Computed values

compound, system, method, remark, "E(0/-1) − EV, with EV of In0.5Ga0.5As [eV]"
"vacancy on an As site with O incorporated, near the interface of Al2O3 on In0.5Ga0.5As(001) with As termination", "d = 1.1 Å into In0.5Ga0.5As, interface 1: upper As-term. In0.5Ga0.5As(001)/Al2O3", HSE06, one site in one model; one charge is only metastable; includes a wider rearrangement of the stack; this method missed its lab check, -0.39